PBE+D3(BJ) predicts that a two-dimensional crystal of Bi4TeS5 has an average electron effective mass of 0.14 m0.

LDA gives Mg2GeO2Se2 (Cm, monoclinic) (remark: doubtful: the gap is so narrow that the bands may be inverted) an average electron effective mass of 0.24 m0.

LDA predicts that Si3GeC2O2S2 (P1, triclinic) (remark: doubtful) has an average electron effective mass of 0.56 m0.

PBEsol predicts that silver tantalum niobium oxide (Ag2TaNbO6) (R3, rhombohedral) has an average electron effective mass of 0.66 m0.

LDA gives a two-dimensional crystal of SnPtS2Se2 (Pm, monoclinic) (2L) (remark: doubtful) an average electron effective mass of 1.48 m0.

LDA gives In3Al3P3SbAs2 (P31m) an average electron effective mass of 0.11 m0.

vdW-DF2 gives BaPbCaWO6 (I-4, tetragonal) an average electron effective mass of 0.94 m0.

LDA gives a sheet of Mo4SeS3Te4 an average electron effective mass of 0.78 m0.

PBEsol predicts that Cd12S9Te2Se (P31m, trigonal) (remark: doubtful: the gap is so narrow that the bands may be inverted) has an average electron effective mass of 0.08 m0.

PBEsol predicts that cesium potassium silver oxide (CsK3Ag4O4) (Imm2, orthorhombic) has an average electron effective mass of 0.54 m0.

PW91 predicts that Na3OCl (Pm-3m, cubic) has an average electron effective mass of 0.36 m0.

PBE+D3(BJ) predicts that indium gallium aluminum oxide (In2GaAlO6) (R3, rhombohedral) has an average electron effective mass of 0.24 m0.

PBE gives GeSnSiN4 (Pm, monoclinic) an average electron effective mass of 0.29 m0.

r2SCAN+rVV10 gives a two-dimensional crystal of gallium sulfide (GaS) (P-6m2, hexagonal) (4L) an average electron effective mass of 0.47 m0.

PBE+D3(BJ) gives indium aluminum oxide (In3AlO6) (R3, rhombohedral) an average electron effective mass of 0.20 m0.

revPBE+D3(BJ) gives a two-dimensional crystal of Ga2TeSe (P3m1, trigonal) (4L) an average electron effective mass of 0.14 m0.